First-principles data

| Compound | Symmetry | Case | Functional | Remark | Result |
|---|---|---|---|---|---|
| Si(111):H (1 H per top Si) | - | etch step (*Si)GeH2(OH) + H2O(g) → *SiH + GeH2(OH)2(g) (H2O breaking the last Ge-Si back bond), A_cell = 1.15 nm² | r²SCAN+rVV10 | its k-points omit Γ, so the gap may be too wide; the reference surface relaxed to a lower form | energy of the highest occupied state of the initial slab, referenced to vacuum -5.31 eV; pre-reaction lowest unoccupied energy level of the slab with respect to vacuum -3.88 eV; top of the slab's occupied states relative to vacuum at the end of the step, with any evolved gas removed -5.05 eV |
| aqueous Ge-H hydrolysis of the SiGe model cluster Ge(GeH₃)₂(SiH₃)-H by H2O | - | direct pathway with no adduct intermediate, in pure water, 3 extra water molecules treated explicitly | r²SCAN-D4/SMD//B3LYP-D4 | this method missed its lab check | Gibbs free energy of the reactant complex relative to the separated reactants at 25 °C 21.6 kJ/mol; ΔG‡ vs. separated reactants (Ge–O formation, Ge–H cleavage, 4 H transfers, 25 °C) 176.1 kJ/mol; product-complex free energy at 25 °C, referenced to the free reactants 22.0 kJ/mol |
| a-InGaZnO₄ (cooling rate 3 K/ps) | - | Zn atom (bonded to 4 O; 2.90 Å from the defect) at an O vacancy (charge 0; the missing O was bonded to 3 In; nearest metals In at 1.9 Å, In at 2.0 Å, In at 2.1 Å, Zn at 2.9 Å and Ga at 3.4 Å) | LAK on r²SCAN geometries | such values missed their lab check; a learned potential made the glass | ⁶⁷Zn quadrupolar coupling constant C_Q 18.6 MHz |
| cleavage of the In–As bond by aqueous OH⁻ in the In(OH)₂(H₂O)-AsH₂ cluster model of InAs | - | extra explicit H2O: 3, etchant: 1 mol/L, reaction type: hydrolysis | DLPNO-CCSD(T)/CBS//B3LYP-D4 plus ωB97M-V/SMD solvation | this method missed its lab check; the change with temperature is unreliable; the metal has fewer neighbors than in many solids, so may react far more easily than its film; the metal may hold too few waters; ωB97M-V's barriers on metals are below measured ones | log₁₀(k_TST/s⁻¹) per bond (80 °C, [etchant] = 1 M) -4.0 |
| Gd-Ta co-doped Pbcn HfO₂ (3.12 cat.% Gd, 3.12 cat.% Ta) | - | fully relaxed, single Hf₃₀GdTaO₆₄ SQS | HSE06 on r²SCAN+rVV10 geometries | not checked against measurements; 4f levels left out | highest occupied level relative to that of the polar Pca2_1 phase, aligned at the anions -0.37 eV; conduction-band offset relative to the polar Pca21 phase (anion-aligned) 0.24 eV |
| gaseous AlMe2(OtBu) | - | name: (tert-butoxo)dimethylaluminium | ωB97M-V//ωB97X-D3(BJ) | - | energy change on structural relaxation of the cation after vertical ionization -0.54 eV |
| Zn(acac) adsorbed on Ni(111) | - | acac: acetylacetonate | optB88-vdW//rev-vdW-DF2 | the same calculation in rev-vdW-DF2 missed its lab check | reaction energy to form it from solid zinc and gaseous CH₄, H₂O and H₂ 3.51 eV |
| fcc Al | - | lattice vacancy (V_Al) | RPBE | the same calculation in PBEsol missed its lab check | relaxation volume -5.4 Å^3; formation energy sensitivity to equibiaxial tensile strain in the (111) plane, ∂E_form/∂ε 28 meV/%; dE_f/dε (uniaxial stress ∥ [100], tensile ε > 0) 7 meV/% |
| zirconium nitride (ZrN) | #225 | random distribution of Cl on the N sublattice, N-site fraction 24%, overall site fraction 12.0/100 | DFT-PBEsol | - | volumetric mass density 6.94 g/cm³; ΔV/V_0 vs. the defect-free crystal with equal site count (uncertainty ≥ 0.5 percentage points) 11.8 % |
| Sr₅Ti₄O₁₃ member of the Ruddlesden-Popper homologous series | - | (001) film at -3% biaxial strain, space group Ccce | r²SCAN+rVV10 | not checked against measurements | Ti-site ECoN 5.9; maximum deviation of titanium from its ideal crystallographic position 0.04 angstrom; maximum deviation of oxygen from its ideal crystallographic position 0.29 angstrom |
| (101) face of alpha-cristobalite SiO₂ carrying 4.9 hydroxyls per square nanometre as single silanols | - | O atom (in Cl2HHfO2; bonded to H, O and Hf) of the adsorbed product of the step O-HfCl3* + H2O2 → O-HfCl2(OOH)* + HCl (earlier: HfCl4 binds at O-H and loses Cl as HCl), surface concentration Γ = 0.61 nm⁻² | PBEsol ΔSCF on r²SCAN+rVV10 geometries | not checked against measurements; the product may have lower forms; less sure, as electrons probably drifted into a level that the hole pulls down | O 1s CLS vs. gaseous H₂O₂ (O site bonded to H and O) -0.03 eV |
| Si(OSiH₃)₂(SiH₃)-SiH₃ + HF₂⁻ reaction in water (Si-Si cleavage, cluster model of Si under native SiO_x) | - | 3 extra explicit H2O, [etchant] = 1 M, associative pathway | PBE0-D3(BJ)/SMD//B3LYP-D4 | this method missed its lab check | product-complex free energy at 25 °C, referenced to the free reactants -85.5 kJ/mol |
| elementary step CH₃NC(CH₂)O* + * → CH₃NC(CH)O* + H* on Ru(101̄1) | - | - | harmonic transition-state theory on optB88-vdW//rev-vdW-DF2 | the same calculation in rev-vdW-DF2 missed its lab check on barriers | log10 of the forward rate coefficient in s⁻¹ at 200 °C 8.8; log10 of the forward rate coefficient in s⁻¹ at 300 °C 9.6; log10 of the forward rate coefficient in s⁻¹ at 400 °C 10.2; lg(k_rev/s⁻¹) at 300 °C, site-normalised, unit coverages 7.3 |
| amorphous-phase Cu₆₅N₃₅ | - | liquid-quenched, without atomic vibrations | LDA + Kubo-Greenwood on PBEsol geometries | the same calculation in r2SCAN missed its lab check on glasses; the cells have too few levels near the Fermi level for a sure extrapolation; the true value may be far higher, owing to localization; some light atoms bonded to each other; partly a metal with trapped N2 molecules; its elements have begun to separate, so it may depend on the cell's size; not fully relaxed; a learned potential made the glass | residual resistivity ρ_0 777 μΩ-cm |
| amorphous Al₂O₃ surface bearing 7.2 OH groups per nm² | - | reaction [C2H5O]* + Mo(NtBu)2(NMe2)2 → NMe2* + [C2H5O]Mo(NtBu)2(NMe2) (Mo(NtBu)2(NMe2)2 = bis(tert-butylimido)bis(dimethylamido)molybdenum) at a full inhibitor layer of ethanol (bound by EtOH + OH* → C2H5O* + H2O; 5.4 per nm²), 1.11 nm² periodic slab, gas held at 10 Pa | transition-state theory on optB88-vdW//r²SCAN+rVV10 | not checked against measurements; from a constrained structure, not a true saddle; in the adsorbed product the ligand only bridges to the surface; one patch of a glass that a learned potential made; the constraint may raise the top; the products lie above the transition state; the slab has a lower form; with estimated vibrations | log10(k_−1/s⁻¹) for the reverse step at 250 °C 9.1 |
| polar o-HfO₂ co-doped on the cation sublattice with Y (12.5%) and Nb (12.5%) | - | 0 GPa, one Hf₂₄Y₄Nb₄O₆₄ quasirandom supercell, spatially uniform +P to −P switching, tetragonal pathway | r²SCAN+rVV10 | not checked against measurements | ferroelectric switching energy barrier 50.0 meV per formula unit; energy of the switched state relative to the initial state, with the dopant sites unchanged -3.2 meV per formula unit; P_s along c (ΔP/2) 53.6 μC/cm² |